{"compound": "HgTeSe2", "space_group": "C2/m, No. 12", "system": "sheet, 2 layers", "method": "TPSS", "VBM depth below vacuum [eV]": 4.86}
{"compound": "YScN2", "space_group": "I41/amd", "system": "(110) surface, 16.6 Å film", "method": "HSEsol", "VBM depth below vacuum [eV]": 3.58}